{"formula": "orthorhombic magnesium cadmium mercury telluride Mg2CdHg2Te5", "sg": "F222", "xc": "PBEsol", "energy relative to the C222 ordering [meV/atom]": -2.739}